formula & symmetry & case & theory & remark & result \\
\hline
single gas-phase pair of neutral He and Ru atoms & - & lowest electronic state found, positive if the Ru end is positive & scalar-relativistic r2SCAN & - & electric dipole moment at an internuclear distance of 0.07 Å -0.79 D; electric dipole moment at an internuclear distance of 0.1 Å -1.16 D; electric dipole moment at an internuclear distance of 0.125 Å 0.54 D; electric dipole moment at an internuclear distance of 0.15 Å 0.56 D; electric dipole moment at an internuclear distance of 0.2 Å -0.67 D; electric dipole moment at an internuclear distance of 0.25 Å 0.63 D \\
Hf–N bond scission in Hf(OH)3-NHHf(OH)3 (oxidized Hf nitride surface cluster) by aqueous H2O2 with retention of the O–O bond & - & 3 further explicit waters, etchant at 1 mol/L, a path on which the metal first binds the new group & ωB97M-V/SMD//B3LYP-D4 & this method missed its lab check; the metal has fewer neighbors than in many solids, so may react far more easily than its film; the metal may hold too few waters; ωB97M-V's barriers on metals are below measured ones; forms with a further bridge, which can be much lower, were left out & ΔE‡_elec(gas) contribution to ΔG‡ (25 °C) 90.2 kJ mol⁻¹; continuum solvation term of the activation Gibbs energy ΔG‡ at 25 °C -30.0 kJ mol⁻¹; contribution of the zero-point energy change to the free energy of activation at 25 °C 1.6 kJ mol⁻¹; thermal enthalpy contribution to the Gibbs free energy of activation at 25 °C -0.9 kJ mol⁻¹; entropic barrier −TΔS‡ at 25 °C 0.7 kJ mol⁻¹ \\
Rh & Fm-3m & open step along [11-2] on the (111) surface, unreconstructed, one layer high, from the vicinal (132) surface with terraces 5.3 Å wide, for the Rh atom with 11 neighbours within 3.20 Å & GGA-PBEsol & - & atomic shift from the bulk-truncated position perpendicular to the vicinal plane (positive toward the vacuum) 0.03 Å; average bond length change relative to bulk -0.3 %; occupied d-band center relative to the Fermi level -2.96 eV \\
gas-phase ion-pair formation e⁻ + ZnCl(OEt) → ZnCl⁻ + OEt⁺ (rearranged) + e⁻ & - & - & ωB97M-V//ωB97X-D3(BJ) & not checked against measurements & 0 K thermochemical limit for the reaction 7.58 eV \\
one added water molecule (whole or as two hydroxyls) in amorphous In-Ga oxide (In:Ga = 1:1) & - & at a site beside a void where it rests at charge 0 as two hydroxyls, with O bonded to In at 2.12 Å, In at 2.17 Å, and O bonded to Ga at 1.99 Å, Ga at 2.09 Å, In at 2.27 Å & HISS & a learned potential made the glass; not checked against measurements, and a related check on crystals missed; one site in one model; includes a lasting rearrangement of the glass & dissociation energy ΔE_diss (intact molecule → two hydroxyls) 0.03 eV \\
Σ3 (111)[1-10] symmetric tilt grain boundary of CsCl-structured RuAl with substitutional Mn on Ru sites & - & 3.24 solute atoms per nm² & r²SCAN & - & shortest manganese-ruthenium distance 2.32 Å; shortest manganese-aluminum distance 2.56 Å; Bader charge on the manganese solute 0.00 e; expansion normal to the boundary relative to the clean boundary -0.01 Å; Mn dopant magnetic moment 3.14 Bohr magnetons \\
HfCp(NMe2)3 adsorbed on amorphous SiO2 with 4.1 OH per nm² & - & coverage 0.69 per nm², intact & rev-vdW-DF2//r2SCAN+rVV10 & the same calculation in r2SCAN+rVV10 missed its lab check; one small patch, and a learned potential made the glass; the surface is metastable, as it has a lower form; at best metastable, as a reacted form is lower in r2SCAN+rVV10 & E_ads (negative for stable adsorption) -1.16 eV \\
H2S adsorbed on hydroxylated MgO(111), with 13.1 bridging OH per nm² & - & coverage 1.09 per nm², intact & r2SCAN+rVV10 & - & surface preparation energy (distortion to the adsorption geometry) 0.20 eV; energy cost of distorting the adsorbate from its free geometry to its adsorbed geometry 0.04 eV; ΔE_int of the deformed adsorbate and slab -0.58 eV; dispersion component of the adsorption energy from the nonlocal correlation functional -0.13 eV; ΔZPE_ads 0.05 eV; highest harmonic ν̃ of the adsorbate 2697 cm-1 \\
SiHF2 on W(110) & - & - & rev-vdW-DF2 & - & net adsorbate charge (Bader partitioning of the electron density) -0.59 e; adsorption-induced work function change at a coverage of one adsorbate per 1.14 nm² 0.35 eV; highest unscaled harmonic adsorbate frequency ω_max 1590 cm-1 \\
gas-phase reaction CH3NCHC(CH2)OH → CH3NCHCCH + H2O & - & - & ωB97M(2)//PBE0-D3(BJ) & the same calculation in ωB97M-V missed its lab check on main-group barriers & activation enthalpy of an individual reaction step at 298 K 341.1 kJ mol⁻¹ \\
2H-MoS2 (P63/mmc) with N on 6.25% of the S sites (2.3×10²¹ cm⁻³) & - & bulk layered crystal, periodic array of neutral dopants, at the undoped r2SCAN+rVV10 lattice, no spin-orbit coupling & TASK on r2SCAN+rVV10 geometries & not checked against measurements; the band edge that is followed isn't the host's outermost in this method & calculated undoped host band gap 1.226 eV \\
cubic Ir & Fm-3m & freestanding [100]-oriented nanowire, 0.84 nm in diameter,, 15 atoms per repeat & RPBE on rescaled r2SCAN geometries & the relaxation wasn't fully converged; functionals differ widely on its moments & maximum atomic magnetic moment 0.40 Bohr magnetons; minimum atomic magnetic moment m_min (negative when opposite to the largest moment) -0.12 Bohr magnetons; summed site magnetic moments Σm_i per 15-atom cell 1.65 Bohr magnetons \\